{"formula": "NiAs-type CuSn", "case": "shear strain of +1.5% between the [0001] and [11-20] directions", "xc": "PET-OMAD-S (machine-learned potential)", "strain energy E_s [meV atom⁻¹]": 0.605, "shear stress σ_s [GPa]": 0.701}
{"formula": "AlCdSbSe", "sg": "R3m", "case": "-3% (0001) biaxial strain, out-of-plane dimension fixed", "xc": "DFT-PBEsol", "strain energy E_s [meV atom⁻¹]": 20.91, "mean in-plane stress σ_∥ (positive = tensile) [GPa]": -4.176}